First-principles data

According to optB88-vdW//rev-vdW-DF2, the CH3C(CH3)OH/Mo(110) adsorption system (remark: the same calculation in rev-vdW-DF2 missed its lab check) has a formation energy (against CH4(g), H2O(g) and H2(g)) of 1.55 eV.
At the optB88-vdW//rev-vdW-DF2 level, the Ru(CO)2/Ru(10-11) adsorption system (remark: the same calculation in rev-vdW-DF2 missed its lab check) shows a formation energy (against Ru(s), CH4(g), H2O(g) and H2(g)) of 2.04 eV.